orthorhombic B2 Os1 W1 in Amm2, No. 38 was studied in G₀W₀@r2SCAN, where its hot-electron lifetime at 2 eV (G0W0) equals 6.42 fs, its electron inelastic mean free path λ at 2 eV in the G0W0 approximation equals 3.9 nm, its electron inelastic mean free path λ at 5 eV in the G0W0 approximation equals 1.1 nm, its τh at 2 eV (G₀W₀) equals 5.2 fs and its hole λ_inel (2 eV, G₀W₀) equals 2.6 nm.

Within G₀W₀@r2SCAN, Y3HfN4 in Cmmm is found to have a hot-electron lifetime at 2 eV (G0W0) of 6.8 fs, an electron inelastic mean free path λ at 2 eV in the G0W0 approximation of 5.4 nm and an electron inelastic mean free path λ at 5 eV in the G0W0 approximation of 1.3 nm.

Within G₀W₀@r2SCAN, hexagonal Al1 Ti3 in P6_3/mmc, No. 194 is found to have a hot-electron lifetime at 2 eV (G0W0) of 3.85 fs, an electron inelastic mean free path λ at 2 eV in the G0W0 approximation of 0.9 nm, an electron inelastic mean free path λ at 5 eV in the G0W0 approximation of 0.3 nm, a τh at 2 eV (G₀W₀) of 2.6 fs and a hole λ_inel (2 eV, G₀W₀) of 0.6 nm.

tetragonal Ru1 Ta4 in I4/m, No. 87 was studied in G₀W₀@r2SCAN, where its hot-electron lifetime at 2 eV (G0W0) equals 9.0 fs, its electron inelastic mean free path λ at 2 eV in the G0W0 approximation equals 3.24 nm, its electron inelastic mean free path λ at 5 eV in the G0W0 approximation equals 0.6 nm, its τh at 2 eV (G₀W₀) equals 6.1 fs and its hole λ_inel (2 eV, G₀W₀) equals 1.8 nm.

Within G₀W₀@r2SCAN, tetragonal Be1 Bi1 Hf1 in P4/nmm, No. 129 is found to have a hot-electron lifetime at 2 eV (G0W0) of 4.9 fs, an electron inelastic mean free path λ at 2 eV in the G0W0 approximation of 1.5 nm, an electron inelastic mean free path λ at 5 eV in the G0W0 approximation of 0.8 nm, a τh at 2 eV (G₀W₀) of 5.0 fs and a hole λ_inel (2 eV, G₀W₀) of 2.23 nm.

Within G₀W₀@r2SCAN, T2-Nb5SiB2 is found to have a hot-electron lifetime at 2 eV (G0W0) of 11.4 fs, an electron inelastic mean free path λ at 2 eV in the G0W0 approximation of 4.7 nm, an electron inelastic mean free path λ at 5 eV in the G0W0 approximation of 0.6 nm, a τh at 2 eV (G₀W₀) of 7.0 fs and a hole λ_inel (2 eV, G₀W₀) of 1.3 nm.

NaHf3N4 in P63/mmc was studied in G₀W₀@r2SCAN, where its hot-electron lifetime at 2 eV (G0W0) equals 4.2 fs, its electron inelastic mean free path λ at 2 eV in the G0W0 approximation equals 1.9 nm and its electron inelastic mean free path λ at 5 eV in the G0W0 approximation equals 0.66 nm.

tetragonal Co1 Ta2 in I4/mcm, No. 140 was studied in G₀W₀@r2SCAN, where its hot-electron lifetime at 2 eV (G0W0) equals 5.9 fs, its electron inelastic mean free path λ at 2 eV in the G0W0 approximation equals 2.0 nm, its electron inelastic mean free path λ at 5 eV in the G0W0 approximation equals 0.5 nm, its τh at 2 eV (G₀W₀) equals 4.2 fs and its hole λ_inel (2 eV, G₀W₀) equals 1.0 nm.

Within G₀W₀@r2SCAN, HfZr3N4 in R-3m is found to have a hot-electron lifetime at 2 eV (G0W0) of 7.2 fs, an electron inelastic mean free path λ at 2 eV in the G0W0 approximation of 6.7 nm, an electron inelastic mean free path λ at 5 eV in the G0W0 approximation of 1.05 nm, a τh at 2 eV (G₀W₀) of 6.4 fs and a hole λ_inel (2 eV, G₀W₀) of 5.7 nm.

A15 Mo3Al in Pm-3n, No. 223 was studied in G₀W₀@r2SCAN, where its hot-electron lifetime at 2 eV (G0W0) equals 10.7 fs, its electron inelastic mean free path λ at 2 eV in the G0W0 approximation equals 4.2 nm, its electron inelastic mean free path λ at 5 eV in the G0W0 approximation equals 1.1 nm, its τh at 2 eV (G₀W₀) equals 11.7 fs and its hole λ_inel (2 eV, G₀W₀) equals 3.6 nm.

tetragonal Cu1 Hf1 Pd1 in I4mm, No. 107 was studied in G₀W₀@r2SCAN, where its hot-electron lifetime at 2 eV (G0W0) equals 8.0 fs, its electron inelastic mean free path λ at 2 eV in the G0W0 approximation equals 2.6 nm, its electron inelastic mean free path λ at 5 eV in the G0W0 approximation equals 0.6 nm, its τh at 2 eV (G₀W₀) equals 10.8 fs and its hole λ_inel (2 eV, G₀W₀) equals 2.5 nm.

tetragonal Ni3 Pt4 Ta1 in I4/mmm, No. 139 was studied in G₀W₀@r2SCAN, where its hot-electron lifetime at 2 eV (G0W0) equals 7.5 fs, its electron inelastic mean free path λ at 2 eV in the G0W0 approximation equals 1.9 nm, its electron inelastic mean free path λ at 5 eV in the G0W0 approximation equals 1.3 nm, its τh at 2 eV (G₀W₀) equals 1.9 fs and its hole λ_inel (2 eV, G₀W₀) equals 0.4 nm.

cubic N4 Y1 Zr3 in Pm-3m, No. 221 was studied in G₀W₀@r2SCAN, where its hot-electron lifetime at 2 eV (G0W0) equals 5.5 fs, its electron inelastic mean free path λ at 2 eV in the G0W0 approximation equals 3.4 nm, its electron inelastic mean free path λ at 5 eV in the G0W0 approximation equals 1.14 nm, its τh at 2 eV (G₀W₀) equals 6.3 fs and its hole λ_inel (2 eV, G₀W₀) equals 5.0 nm.

Within G₀W₀@r2SCAN, monoclinic Ga3 Ir1 Y2 in Cm, No. 8 is found to have a hot-electron lifetime at 2 eV (G0W0) of 6.4 fs, an electron inelastic mean free path λ at 2 eV in the G0W0 approximation of 1.8 nm, an electron inelastic mean free path λ at 5 eV in the G0W0 approximation of 0.6 nm, a τh at 2 eV (G₀W₀) of 5.1 fs and a hole λ_inel (2 eV, G₀W₀) of 1.1 nm.

Within G₀W₀@r2SCAN, CdI2-type RhTe2 is found to have a hot-electron lifetime at 2 eV (G0W0) of 9.3 fs, an electron inelastic mean free path λ at 2 eV in the G0W0 approximation of 6.8 nm, an electron inelastic mean free path λ at 5 eV in the G0W0 approximation of 2.9 nm, a τh at 2 eV (G₀W₀) of 4.7 fs and a hole λ_inel (2 eV, G₀W₀) of 1.33 nm.

SrRh2Al10 in Cmcm was studied in G₀W₀@r2SCAN, where its hot-electron lifetime at 2 eV (G0W0) equals 13.4 fs, its electron inelastic mean free path λ at 2 eV in the G0W0 approximation equals 6.1 nm, its electron inelastic mean free path λ at 5 eV in the G0W0 approximation equals 1.3 nm, its τh at 2 eV (G₀W₀) equals 15.0 fs and its hole λ_inel (2 eV, G₀W₀) equals 5.15 nm.

tetragonal Ag2 Bi2 Sr1 in P4/nmm, No. 129 was studied in G₀W₀@r2SCAN, where its hot-electron lifetime at 2 eV (G0W0) equals 18.6 fs, its electron inelastic mean free path λ at 2 eV in the G0W0 approximation equals 8.7 nm, its electron inelastic mean free path λ at 5 eV in the G0W0 approximation equals 1.32 nm, its τh at 2 eV (G₀W₀) equals 6.4 fs and its hole λ_inel (2 eV, G₀W₀) equals 3.4 nm.

Within G₀W₀@r2SCAN, η-W4Ni2C is found to have a hot-electron lifetime at 2 eV (G0W0) of 8.1 fs, an electron inelastic mean free path λ at 2 eV in the G0W0 approximation of 1.5 nm, an electron inelastic mean free path λ at 5 eV in the G0W0 approximation of 0.4 nm, a τh at 2 eV (G₀W₀) of 6.2 fs and a hole λ_inel (2 eV, G₀W₀) of 0.7 nm.

Within G₀W₀@r2SCAN, A15 Mo3Ge in Pm-3n, No. 223 is found to have a hot-electron lifetime at 2 eV (G0W0) of 9.3 fs, an electron inelastic mean free path λ at 2 eV in the G0W0 approximation of 3.1 nm, an electron inelastic mean free path λ at 5 eV in the G0W0 approximation of 0.8 nm, a τh at 2 eV (G₀W₀) of 15.3 fs and a hole λ_inel (2 eV, G₀W₀) of 4.3 nm.

Within G₀W₀@r2SCAN, Ba2Ag3Hg2 in Cmcm is found to have a hot-electron lifetime at 2 eV (G0W0) of 4.0 fs, an electron inelastic mean free path λ at 2 eV in the G0W0 approximation of 1.7 nm, an electron inelastic mean free path λ at 5 eV in the G0W0 approximation of 0.5 nm, a τh at 2 eV (G₀W₀) of 4.2 fs and a hole λ_inel (2 eV, G₀W₀) of 1.9 nm.

rhombohedral Al1 B1 in R-3m, No. 166 was studied in G₀W₀@r2SCAN, where its hot-electron lifetime at 2 eV (G0W0) equals 13.8 fs, its electron inelastic mean free path λ at 2 eV in the G0W0 approximation equals 19.3 nm, its electron inelastic mean free path λ at 5 eV in the G0W0 approximation equals 4.0 nm, its τh at 2 eV (G₀W₀) equals 13.3 fs and its hole λ_inel (2 eV, G₀W₀) equals 15.1 nm.

orthorhombic N1 Ti1 Zr2 in Immm, No. 71 was studied in G₀W₀@r2SCAN, where its hot-electron lifetime at 2 eV (G0W0) equals 4.0 fs, its electron inelastic mean free path λ at 2 eV in the G0W0 approximation equals 1.3 nm, its electron inelastic mean free path λ at 5 eV in the G0W0 approximation equals 0.36 nm, its τh at 2 eV (G₀W₀) equals 2.9 fs and its hole λ_inel (2 eV, G₀W₀) equals 0.8 nm.

Within G₀W₀@r2SCAN, orthorhombic Ge3 Pt2 in Pnma, No. 62 is found to have a hot-electron lifetime at 2 eV (G0W0) of 12.5 fs, an electron inelastic mean free path λ at 2 eV in the G0W0 approximation of 6.1 nm, an electron inelastic mean free path λ at 5 eV in the G0W0 approximation of 1.5 nm, a τh at 2 eV (G₀W₀) of 9.5 fs and a hole λ_inel (2 eV, G₀W₀) of 2.9 nm.

Within G₀W₀@r2SCAN, Sc2RuIn in P4/mmm is found to have a hot-electron lifetime at 2 eV (G0W0) of 11.8 fs, an electron inelastic mean free path λ at 2 eV in the G0W0 approximation of 2.6 nm, an electron inelastic mean free path λ at 5 eV in the G0W0 approximation of 0.6 nm, a τh at 2 eV (G₀W₀) of 9.8 fs and a hole λ_inel (2 eV, G₀W₀) of 2.5 nm.